cubic Br6Cs2Ta [Fm-3m] was studied in SevenNet-l3i5 (machine-learned potential), where its polycrystalline longitudinal elastic wave velocity vl equals 1.727 km/s, its polycrystalline transverse sound velocity equals 0.868 km/s and its Debye temperature from elastic wave velocities equals 85.83 K. Within DFT-PBEsol, In4AlP3As2 [Imm2] is found to have a polycrystalline longitudinal elastic wave velocity vl of 4.755 km/s, a polycrystalline transverse sound velocity of 2.591 km/s and a Debye temperature from elastic wave velocities of 293.1 K.